[r2SCAN+rVV10] methylated silica glass (SiCOH) with three Si atoms per methyl group (simulation cell Si30C10O55H30), one CO2 molecule, static, min.-energy site, 1 cell, d(center–nearest atom) = 3 Å in pristine glass, min. contact d(O···H) = 2.72 Å (remark: the glass is a bond-switching model): harmonic wavenumber of the guest with the glass held still (7th highest mode) = 70 cm-1, harmonic wavenumber of the guest with the glass held still (8th highest mode) = 50 cm-1, harmonic wavenumber of the guest with the glass held still (9th highest mode) = 30 cm-1
[r2SCAN+rVV10] organosilicate glass (SiCOH) with two methyl groups to three Si (modelled as Si27C18O45H54), one Ar atom, at one cell's lowest site, centred 3.14 Å from the nearest atom of the undisturbed glass, closest contact Ar to H 3.19 Å, at rest (remark: the glass is a bond-switching model): harmonic wavenumber of the guest with the glass held still (highest mode) = 70 cm-1, harmonic wavenumber of the guest with the glass held still (2nd highest mode) = 60 cm-1, harmonic wavenumber of the guest with the glass held still (3rd highest mode) = 30 cm-1